1. bilayer of HfSSe (Se-Hf-S from the bottom) on HfSSe (S-Hf-Se from the bottom) in AbC AcB stacking, registry given bottom first, anions in caps: optB86b-vdW (remark: not checked against measurements) calculated band-gap energy 0.62 eV
2. HfHCpCl2 adsorbed on Hf/N-terminated HfN(100): r²SCAN+rVV10//rev-vdW-DF2 (remark: the same calculation in rev-vdW-DF2 missed its lab check) formation energy relative to Hf(s), CH$_4$(g), HCl(g) and H$_2$(g) -1.82 eV
3. the reaction Ni(dmap)2(g) + 9/2 AlH3(N(CH3)3)(g) → NiAl3(s) + 3/2 AlH2(dmap)(g) + 1/2 Hdmap(g) + 9/2 N(CH3)3(g) + 5 H2(g), Hdmap: 1-dimethylamino-2-propanol, dmap: 1-dimethylamino-2-propoxide: CCSD(T) with measured sublimation enthalpies and rev-vdW-DF2's formation energy of the solid enthalpy change of the reaction at 298 K -2.74 eV
4. the gas-phase protolysis Rh(EtCp)(cod) + HCl → Rh(cod)Cl + EtCpH, EtCpH: 1-ethylcyclopentadiene, cod: 1,5-cyclooctadiene: transition-state theory with Eckart tunneling on PW6B95-D3(BJ)//ωB97X-D3(BJ) (remark: the same calculation in ωB97M-V missed its lab check on rates) decadic logarithm of the reaction rate constant in cm³ per molecule per second at 100 °C in the high-pressure limit -22.9, decadic logarithm of the reaction rate constant in cm³ per molecule per second at 200 °C in the high-pressure limit -20.9, decadic logarithm of the reaction rate constant in cm³ per molecule per second at 300 °C in the high-pressure limit -19.6, decadic logarithm of the reaction rate constant in cm³ per molecule per second at 400 °C in the high-pressure limit -18.7